Formula  Symmetry  System  Theory  Result
TaVMoC₂  R3m  (11-20) slab, 7.6 Å film  HISS+SOC  work function 3.8 eV
MgLaPd  P-62m  neutral lanthanum on the magnesium site (LaMg), 27-atom cell  AM05  average DOS within approximately ±0.4 eV of the Fermi level 0.775 states/eV per atom
Fe2Zr3Si4  C2/m  (010) surface, 5.8 Å film  r²SCAN  net magnetic moment μ 0.5 μB per atom
KMnF3  I4/mcm  Cr substituting for Mn, 1 in 8  r²SCAN  total magnetic moment per cell 1 μ_B; largest local spin magnetic moment μ_spin 4.383 μ_B